Q: What does a collision-limit estimate on r²SCAN-D4//PBE0-D3(BJ) give for the gas-phase reaction GeEt2 → GeEt + Et (remark: not checked against measurements)?
A: The log10 k∞ (s⁻¹), upper bound, 200 °C is -6.0, the log10 k∞ (s⁻¹), upper bound, 300 °C is -1.5 and the log10 k∞ (s⁻¹), upper bound, 400 °C is 1.7.

Q: What does a collision-limit estimate on CCSD(T)//PBE0-D3(BJ) give for the gas-phase reaction CdEt2 → CdEt + Et (remark: not checked against measurements)?
A: The log10 k∞ (s⁻¹), upper bound, 200 °C is -6.1, the log10 k∞ (s⁻¹), upper bound, 300 °C is -1.6 and the log10 k∞ (s⁻¹), upper bound, 400 °C is 1.5.